Formula, Symmetry, Functional, Magnetic moment [Bohr magnetons per atom]
rhombohedral Ti₃N₂, "R3̄c, No. 167", DFT-r2SCAN, 0.00